Calculated properties

compound; space group; case; method; result
orthorhombic ordered Ti3Te0.5Se1.5; Amm2; -; r2SCAN+rVV10; density of states within about 0.2 eV of the Fermi level 0.450 states/eV per atom
rhombohedral Ti2GaO; R3m; -; r2SCAN+D3(BJ)-ATM; "density of states within about 0.2 eV of the Fermi level 0.711 states/eV per atom; mean Fermi velocity 2.010 10⁵ m/s"
rhombohedral CuSiAsSe; R3m; lattice parameters set to CuSiAsS values; PBEsol+D3; density of states within about 0.2 eV of the Fermi level 0.126 states/eV per atom
tetragonal ordered WGe0.5Si1.5; P4mm; -; LDA (VWN); density of states within about 0.2 eV of the Fermi level 0.117 states/eV per atom
trigonal ordered Ga1.5Al0.5PBi; P3m1; -; r2SCAN+rVV10; density of states within about 0.2 eV of the Fermi level 0.093 states/eV per atom
tetragonal CoAl4; I4/mmm; -; r2SCAN; "density of states within about 0.2 eV of the Fermi level 0.388 states/eV per atom; shear modulus (Hill average) 58.82 GPa; Young's modulus (Hill average) 151.0 GPa; elastic constant C11 222.5 GPa; elastic constant C12 76.41 GPa; elastic constant C13 74.82 GPa"
alpha-Ti; -; +2% [0001] uniaxial strain; HISS; "density of states within about 0.2 eV of the Fermi level 0.533 states/eV per atom; mean Fermi velocity 4.432 10⁵ m/s"
tetragonal Mg3PdZn2; P4/mmm; -; WC; "density of states within about 0.2 eV of the Fermi level 0.284 states/eV per atom; Drude plasma energy (mean over directions) 7.111 eV; Drude plasma energy (in the basal plane) 7.328 eV; Drude plasma energy (along c) 6.656 eV; resistivity times mean free path, ρλ (mean over directions) 10.96 10⁻¹⁶ Ω m²; resistivity times mean free path, ρλ (in the basal plane) 10.57 10⁻¹⁶ Ω m²"
cubic NbSn; P213; -; rSCAN; density of states within about 0.2 eV of the Fermi level 0.439 states/eV per atom
cubic CaLaCd2; Fm-3m; lattice parameters set to CaLaRh2 values; HSE06; "density of states within about 0.2 eV of the Fermi level 0.488 states/eV per atom; mean Fermi velocity 6.318 10⁵ m/s"
tetragonal ThSiSe; I4/mmm; +4.5% shear deformation between [110] and [001]; optB88-vdW; density of states within about 0.2 eV of the Fermi level 0.171 states/eV per atom
Sr2Zn3Ge; R-3m; -; HSE06; density of states within about 0.2 eV of the Fermi level 0.474 states/eV per atom